{"compound": "MgSn2O5", "space_group": "Cmcm", "method": "r²SCAN", "compression modulus [GPa]": 153}
{"compound": "C3H8O6P2Zn", "space_group": "P2_1/c, monoclinic", "method": "r2SCAN+rVV10", "compression modulus [GPa]": 28}
{"compound": "Dy3PbC", "space_group": "Pm-3m, cubic", "method": "r²SCAN", "compression modulus [GPa]": 86}
{"compound": "Sr5V3O12F", "space_group": "P63/m", "method": "r²SCAN", "compression modulus [GPa]": 76}
{"compound": "Ba3Mg2Zn4", "space_group": "C2/m, monoclinic", "method": "r²SCAN", "compression modulus [GPa]": 26}
{"compound": "TaCoRuCu", "space_group": "Pmmm, orthorhombic", "method": "r²SCAN", "compression modulus [GPa]": 227}
{"compound": "CaCu2Sn", "space_group": "P63/mmc", "method": "r²SCAN", "compression modulus [GPa]": 55}
{"compound": "CaAu2SnGe", "space_group": "P4/nmm, tetragonal", "method": "r²SCAN", "compression modulus [GPa]": 78}
{"compound": "WMo2Al8", "space_group": "C2/m, monoclinic", "method": "r²SCAN", "compression modulus [GPa]": 157}
{"compound": "PbCu2O2", "space_group": "C2/c, monoclinic", "method": "r²SCAN", "compression modulus [GPa]": 58}
{"compound": "Ba4GaGe3", "space_group": "Pmm2, orthorhombic", "method": "r²SCAN", "compression modulus [GPa]": 30}
{"compound": "BaCr2As2", "space_group": "I4/mmm", "method": "r²SCAN", "compression modulus [GPa]": 55}
{"compound": "Cs3Hg2Cl2F5", "space_group": "I4/mmm, tetragonal", "method": "r2SCAN+rVV10", "compression modulus [GPa]": 34}
{"compound": "Mg3RhIr2Sn3", "space_group": "P-62m, hexagonal", "method": "r²SCAN", "compression modulus [GPa]": 118}
{"compound": "Li2Th(AsO4)2", "space_group": "P21/c", "method": "r²SCAN", "compression modulus [GPa]": 67}
{"compound": "Zr10Ga3Sb3", "space_group": "P-62m, hexagonal", "method": "r²SCAN", "compression modulus [GPa]": 116}